Calculated properties

[DFT (r2SCAN)] BaNiPtIn2 (space group P4/nmm): absorption of a small sphere in water (400 to 700 nm) = 27 μm²/μm³, absorption of a small sphere in water (700 to 1350 nm) = 5.6 μm²/μm³
[DFT (r2SCAN)] DyGePt (space group #62): absorption of a small sphere in water (400 to 700 nm) = 16 μm²/μm³, absorption of a small sphere in water (700 to 1350 nm) = 7.8 μm²/μm³
[DFT (r2SCAN)] Au3Ti2Zn3 (space group #160): absorption of a small sphere in water (400 to 700 nm) = 13 μm²/μm³, absorption of a small sphere in water (700 to 1350 nm) = 6.3 μm²/μm³
[DFT (r2SCAN)] Mg2Pd8Bi (space group C2/m): absorption of a small sphere in water (400 to 700 nm) = 19 μm²/μm³, absorption of a small sphere in water (700 to 1350 nm) = 4.8 μm²/μm³
[DFT (r2SCAN)] V2Mn3Ge2 (space group R3m): absorption of a small sphere in water (400 to 700 nm) = 12 μm²/μm³, absorption of a small sphere in water (700 to 1350 nm) = 4.9 μm²/μm³
[r²SCAN+rVV10] Ca2LaYTe4 (space group P2/m): absorption of a small sphere in water (400 to 700 nm) = 6.9 μm²/μm³, absorption of a small sphere in water (700 to 1350 nm) = 23 μm²/μm³
[DFT (r2SCAN)] Ti2Ru5GeB2 (space group P4/mbm): absorption of a small sphere in water (400 to 700 nm) = 7.7 μm²/μm³, absorption of a small sphere in water (700 to 1350 nm) = 3.5 μm²/μm³
[DFT (r2SCAN)] SrPdAuSi2 (space group I-4m2): absorption of a small sphere in water (400 to 700 nm) = 26 μm²/μm³, absorption of a small sphere in water (700 to 1350 nm) = 7.3 μm²/μm³
[DFT (r2SCAN)] Au3MgSc2 (space group #164): absorption of a small sphere in water (400 to 700 nm) = 30 μm²/μm³, absorption of a small sphere in water (700 to 1350 nm) = 4.7 μm²/μm³
[DFT (r2SCAN)] Nb3Ru4Zr (space group #47): absorption of a small sphere in water (400 to 700 nm) = 7.7 μm²/μm³, absorption of a small sphere in water (700 to 1350 nm) = 5.6 μm²/μm³
[DFT (r2SCAN)] Co2Hf3Ir (space group #123): absorption of a small sphere in water (400 to 700 nm) = 11 μm²/μm³, absorption of a small sphere in water (700 to 1350 nm) = 8.0 μm²/μm³
[DFT (r2SCAN)] In5Zn3 (space group #65): absorption of a small sphere in water (400 to 700 nm) = 3.0 μm²/μm³, absorption of a small sphere in water (700 to 1350 nm) = 0.86 μm²/μm³